DFT results

- SiO2 layer on the 4H-SiC(1-100) surface, C atom (bonded to 1 C at 1.51 Å and 3 Si at 1.94 to 1.98 Å; bonded to the added C; 1.1 Å into the 4H-SiC from the interface) at interstitial C (charge +1; spin moment 1 μB; 0.9 Å into the 4H-SiC from the interface) in a stack: HSE06 ΔSCF (remark: atoms' shifts narrowly missed their lab check; one small model of the interface; the mean of any spin-split line; includes a wider rearrangement of the stack; atoms move off their sites) C 1s binding energy minus its average over interior sites of the 4H-SiC without the defect 1.70 eV